DFT results

Pt (100) (Fm$\bar{3}$m) on top of CaPtO$_3$ (010) (Cmcm), fit 2; r2SCAN+rVV10; minimum interfacial distance 2.98 Å; interface dipole Δ 4.00 eV
B in Cu at 700 K; r²SCAN; GB segregation free energy -1.41 eV; grain boundary segregation energy for the lowest-energy site -1.69 eV; volume misfit of the solute atom 10.3 Å^3
ZrO$_2$ (100) (P4$_2$/nmc) on top of LiBr (100) (Fm$\bar{3}$m); r2SCAN+rVV10; ideal work of separation 0.663 J/m²; minimum interfacial distance 1.90 Å; interface dipole Δ -0.626 eV
L10 PdAg [P4/mmm]; r²SCAN; ΔE$_f$ -0.1 eV/atom
Ba$_2$PbO$_4$ (112) (I4/mmm) on top of InN (0001)A (P6$_3$mc); r2SCAN+rVV10; ideal work of separation 1.78 J/m²; minimum interfacial distance 1.39 Å
NiF$_2$ (110) (P4$_2$/mnm) on top of In$_2$Si$_2$O$_7$ (010) (C2/m); r2SCAN+rVV10; ideal work of separation 0.798 J/m²; minimum interfacial distance 1.98 Å; interface dipole Δ 1.23 eV
P42/mnm SnO2(110) on P-4m2 InGaP2(100) [zincblende (110)], fit 3; r2SCAN+rVV10; ideal work of separation 1.48 J/m²; minimum interfacial distance 1.66 Å; interface dipole Δ 0.822 eV
R-3m RbTbS2(10-14) on F-43m InP(110); r2SCAN+rVV10 with HSE06 band edges (remark: 4f levels left out); barrier height for holes going from RbTbS$_2$ to InP -0.945 eV; barrier height for electrons going from InP to RbTbS$_2$ 0.798 eV
ZrO$_2$ (111) (Fm$\bar{3}$m) grown on SrZn$_2$As$_2$ (0001) (P$\bar{3}$m1); r2SCAN+rVV10 with HSE06 band edges; barrier height for holes going from ZrO$_2$ to SrZn$_2$As$_2$ -3.97 eV; barrier height for electrons going from SrZn$_2$As$_2$ to ZrO$_2$ -0.0612 eV
I4/mmm In(101) on P-3m1 NiTe2(0001); r2SCAN+rVV10; ideal work of separation 0.810 J/m²; minimum interfacial distance 3.08 Å; junction contact potential -0.689 eV
NdPdBi (110) (F$\bar{4}$3m) on top of GaAs (110) (F$\bar{4}$3m); r2SCAN+rVV10; ideal work of separation 1.00 J/m²; minimum interfacial distance 2.48 Å; interface dipole Δ -1.24 eV
CdCN$_2$ (01$\bar{1}$2) (R$\bar{3}$m) grown on SrMg$_2$N$_2$ (10$\bar{1}$1) (P$\bar{3}$m1); r2SCAN+rVV10 with HSE06 band edges; barrier height for holes going from CdCN$_2$ to SrMg$_2$N$_2$ -0.880 eV; barrier height for electrons going from SrMg$_2$N$_2$ to CdCN$_2$ -0.228 eV
Fm-3m Au(111) on Pca21 ZrO2(210); r2SCAN+rVV10 with HSE06 band edges (remark: this method failed a lab check: a barrier's change between two metals on one substrate); Φ$_{Bn}$ 2.61 eV; Φ$_{Bp}$ 2.89 eV [observed: Au on ZrO2: Schottky barrier for electrons = 3.5 eV (ALD film on (100) Si, internal photoemission)]
boron in silver at 650 K; r²SCAN; GB segregation free energy -0.325 eV; grain boundary segregation energy for the lowest-energy site -0.742 eV; volume misfit of the solute atom 11.0 Å^3
Au (111)/Mg-terminated KMgF$_3$ (001) (cubic perovskite structure) stack; r2SCAN+rVV10; interlayer distance at the interface 2.84 Å
CaS (100) (Fm$\bar{3}$m) on top of BN (100) (F$\bar{4}$3m); r2SCAN+rVV10; ideal work of separation 0.734 J/m²; minimum interfacial distance 2.02 Å; interface dipole Δ -1.41 eV
2D heterostructure CH/CdI$_2$; HSE06 with r2SCAN's spin-orbit shift; computed E$_g$(CdI$_2$) 3.12 eV; computed E$_g$(CH) 4.32 eV
2D heterostructure MoTeSe/MoTeS; r2SCAN+rVV10 with HSE06 band edges; barrier height for electrons going from MoTeS to MoTeSe 0.508 eV
Fm-3m Au(110) on Ia-3d Y3Al5O12(110); r2SCAN+rVV10; minimum interfacial distance 2.09 Å
Cr (110)/Al$_2$O$_3$ (0001) (corundum structure) stack; r2SCAN+rVV10 with HSE06 band edges; Φ$_{Bn}$ 4.44 eV
Li$_3$N (10$\bar{1}$0) (P6/mmm) on top of GaAs (111)A (F$\bar{4}$3m), fit 3; r2SCAN+rVV10; ideal work of separation 1.31 J/m²; minimum interfacial distance 1.97 Å; interface dipole Δ -2.77 eV
Te$_2$O$_5$ (001) (P2$_1$) on top of SnO$_2$ (100) (P4$_2$/mnm); r2SCAN+rVV10; ideal work of separation 1.08 J/m²; minimum interfacial distance 2.06 Å
LaOF (101) (P4/nmm) on top of CaH$_2$ (001) (Pnma); r2SCAN+rVV10; ideal work of separation 0.775 J/m²; minimum interfacial distance 2.24 Å; interface dipole Δ 0.146 eV
Si (001) covered by Pd$_2$Ge; r2SCAN with HSE06 band edges; Φ$_{Bn}$ 0.549 eV; Φ$_{Bp}$ 0.570 eV